Computed values

* isolated Mn adatom on strained Mo(110) (in-plane ε$_{xx}$ = ε$_{yy}$ = −3%): transition-state theory on PBEsol with r2SCAN+rVV10's prefactor (remark: not checked against measurements) rate per path of hopping in the easiest direction (25 °C) 2.1e+07 s⁻¹, rate per path of hopping in the easiest direction (100 °C) 2.1e+08 s⁻¹, rate per path of hopping in the easiest direction (250 °C) 3e+09 s⁻¹, rate per path of hopping in the easiest direction (400 °C) 1.3e+10 s⁻¹